Calculated properties

sapphire (Al₂O₃), complex of chlorine on the oxygen site and zinc on the aluminum site (Cl_O–Zn_Al), charge +1, spin 1/2, about C1 symmetry, nucleus: Al with 5 O at 1.78 to 2.03 Å and 1 Cl at 2.25 Å, 2.03 Å from the atom with the most spin
functional: PBEsol on HSE06 geometries
remark: the sign means little, as η is near 1
quadrupole coupling eQVzz/h of ²⁷Al: 4.58 MHz

wurtzite AlN (P63mc), Sc on Al's site next to Y on Al's site, charge -1, spin 1/2, about C1 symmetry, nucleus: Al with 4 N at 1.87 to 1.90 Å, 5.31 Å from the atom with the most spin
functional: DD-PBE0 on HSE06 geometries
quadrupole coupling eQVzz/h of ²⁷Al: 2.37 MHz
net spin on the atom (in its Voronoi cell): 0.007 electrons